| Crystal | Space group | Case | Method | Remark | Result |
|---|---|---|---|---|---|
| YbZn11 | No. 141 | Cd_{Zn} (site 1 of 3), site fraction 1/22 | MS1 | doubtful: it includes the strain energy of another functional's geometry | substitutional energy 0.1 eV |
| LuBiO4 | No. 13 | (001) slab, 8.1 Å slab | DFT-PBEsol | - | average nearest-neighbor distance ⟨dNN⟩ 2.060 Å; film thickness measured between the outermost atomic centers 7.492 Å; minimum interatomic distance 2.015 Å |
| In6P4AsSb | No. 5 | - | DD-r2SCANH | - | calculated widest band gap in the vicinity of the Fermi level 0.960 eV; calculated energy of the lowest unoccupied state relative to the highest occupied state 0.960 eV |
| beta-MoB2 | - | Fe_{Mo}, site fraction 1/8 | mBEEF | - | density of electronic states g(E) within roughly 0.4 eV on either side of the Fermi level 0.333 states/eV per atom |
| TiFeCuAl | No. 216 | (110) slab, 12.4 Å slab | DFT (LDA) | - | density of electronic states g(E) within roughly 0.2 eV on either side of the Fermi level 0.856 states/eV per atom |
| LiMnSb | No. 129 | Sn_{Sb}, site fraction 1/8 | SOGGA | doubtful: it includes the strain energy of another functional's geometry | substitutional energy 1.0 eV |
| BaSrRu2O6 | No. 44 | - | SCAN | - | calculated band gap 0.0 eV |
| Mo3VS3Se5 | No. 156 | - | HSE03 | - | max. atomic spin moment ms 1.185 μ_B |
| LaVO4 | No. 88 | (001) slab, 14.8 Å slab | hybrid DFT (HSE06) | - | average nearest-neighbor distance ⟨dNN⟩ 1.829 Å; film thickness measured between the outermost atomic centers 13.67 Å; minimum interatomic distance 1.671 Å |
| V2MoCo | No. 225 | - | DFT-PBEsol | - | density of electronic states g(E) within roughly 0.4 eV on either side of the Fermi level 1.069 states/eV per atom; spin polarization near the Fermi level 23.66 %; max. atomic spin moment ms 0.708 μ_B |
| In7GaP6As2 | No. 6 | neutral In_{P} (site 4 of 6), 32-atom simulation cell, with respect to the elemental phases | r2SCAN+D3(BJ) | doubtful | formation energy 2.4 eV |
| Ti2Ru3Ni2Al3 | No. 99 | neutral V_{Ni} (next to 8 Al, 4 Ni and 2 Ru), 40-atom simulation cell, with respect to the elemental phases | optB88-vdW | doubtful: it includes the strain energy of another functional's geometry | formation energy 1.5 eV |
| ThZn4 | No. 139 | (100) slab, 4.2 Å slab | HSEsol | doubtful | density of electronic states g(E) within roughly 0.2 eV on either side of the Fermi level 0.593 states/eV per atom |
| Ti4C2GeSn | No. 187 | (11-20) slab, 7.8 Å slab | TM | - | density of electronic states g(E) within roughly 0.2 eV on either side of the Fermi level 0.547 states/eV per atom |
| VNi6Ge6 | No. 191 | (10-11) slab, 3.8 Å slab | DFT-PBEsol | - | surface formation energy 1.5 J/m2 |
| 1T-NbSe2 | - | - | PBEsol+DMFT | - | largest paramagnetic-state d-shell local moment at long times 0.167 μ_B; maximum instantaneous local moment of a d shell 1.708 μ_B |